Computed values

KI, (001) film, about 10 Å thick, with Rb for the outermost K by HSE06 -> ionization potential 6.16 eV
AuCuSn2 in P-3m1, (11-20) slab, 8.5-Å-thick slab by PBEsol -> surface energy 0.90 J/m²
WFeCo2P2 in Pmn21, (100) slab, 7.2-Å-thick slab by PBE -> work function 4.46 eV
ordered Hf0.25Ti0.25Zr0.5O2 in C222, neutral vacancy on the O sublattice (VO) (next to 1 Ti and 2 Zr), pure-element reservoirs, 36-atom supercell by SevenNet-l3i5 (machine-learned potential) -> defect formation energy 5.61 eV
Li3TlTe3 in Pm-3m, neutral vacancy on the Tl sublattice (VTl), supercell size: 28 atoms by LDA -> density of states within about 0.4 eV of the Fermi level 0.479 states/eV per atom
gamma-LiAlO2, (001) slab, 11.0-Å-thick slab by PBE -> theoretical smallest direct gap 3.903 eV
HfSiO4 in F-43m, (110) slab, 8.8-Å-thick slab by HSE06 -> theoretical band gap 1.78 eV [experimental value: bulk HfSiO4 (amorphous): band gap = 6.0 eV]
Al3PAs2 in P3m1, neutral vacancy on the As sublattice (VAs) (site 2 of 2), pure-element reservoirs, 54-atom supercell by PET-OMat-S (machine-learned potential) -> defect formation energy 3.59 eV
TaSi4C5 in P3m1, neutral C vacancy (site 1 of 5), 40-atom cell by GFN1-xTB (tight binding) -> density of states within about 0.4 eV of the Fermi level 0.197 states/eV per atom
PtPd in C2/m, (100) surface, 18.2 Å film by PBE -> density of states within about 0.2 eV of the Fermi level 2.093 states/eV per atom
TaW in Cmm2, (010) slab, 4.6-Å-thick slab by PET-MAD-S 1.6 (machine-learned potential) -> surface energy 2.96 J/m²
NiCo2SiGe in P-6m2, (11-20) slab, 7.6-Å-thick slab by vdW-DF (remark: doubtful: it includes the strain energy of another functional's geometry) -> surface energy 1.49 J/m²